1. tetragonal AlBi2Ga in I-42d: LDA (remark: doubtful: it includes the strain energy of another functional's geometry) formation energy 0.05 eV/atom
2. NbZn2Ga in P4/mmm: SevenNet-l3i5 (machine-learned potential) (remark: without LO-TO splitting) highest zone-center phonon 234 cm-1